## Zr<sub>2</sub>MgN<sub>3</sub> (Pnma), interstitial sulfur (S<sub>i</sub>)
r²SCAN results
change of the cell's net moment with one S atom added: 0.00 μB